Calculated properties

r2SCAN meta-GGA gives Y6Pd5Cu [Cmmm] a stiffness matrix element C11 of 135 GPa, a stiffness matrix element C12 of 73.1 GPa, a stiffness matrix element C13 of 68.7 GPa, a stiffness matrix element C22 of 135 GPa, a stiffness matrix element C23 of 68.5 GPa and a stiffness matrix element C33 of 141 GPa.
r2SCAN meta-GGA predicts that HfZn3 [R-3m] has an interband contribution to ε_2 at 0.5 eV of 62, an interband contribution to ε_2 at 0.75 eV of 51, an interband contribution to ε_2 at 1 eV of 43, an interband contribution to ε_2 at 1.25 eV of 31, an interband contribution to ε_2 at 1.5 eV of 26 and an interband contribution to ε_2 at 2 eV of 18.
r2SCAN meta-GGA gives TlNa2K3F6 [C2/m, No. 12] a splitting of the top two valence bands of 2.01 eV.
r2SCAN meta-GGA predicts that Co6Ge5 [C2/m, No. 12] has an average Bader volume of Co of 11.0 Å^3 and an average Bader volume of Ge of 13.9 Å^3.
r2SCAN meta-GGA predicts that SnTiO4 [Cmmm, No. 65] has a K/μ of 2.03, a longitudinal wave speed c_L of 8.03 km/s, a transverse wave speed c_T of 4.38 km/s, a mean acoustic wave velocity of 4.89 km/s, a Debye temperature (Θ_D) of 649 K and a theoretical minimum κ_L of 1.9 W/(m·K).
r2SCAN meta-GGA predicts that Zn13Fe [C2/m, No. 12] has an unscreened free-electron (Drude) plasma energy of 4.99 eV, a minimum unscreened ħω_p over polarizations of 4.60 eV, an energy of the lowest plasmon mode of 12.74 eV, a plasmonic FOM (−Re ε/Im ε) at 633 nm of 0.12, an α_s (opaque sample) of 32 % and a visible light transmittance of a 10 nm film of 10 %.
HSE06 hybrid DFT predicts that Sr3PdGa10O20 [C2/m] has a calculated E_g^dir of 3.86 eV and a calculated band gap including spin-orbit coupling of 3.83 eV.
r2SCAN meta-GGA predicts that CuLa3O [Cmcm, No. 63] has a B of 57.0 GPa.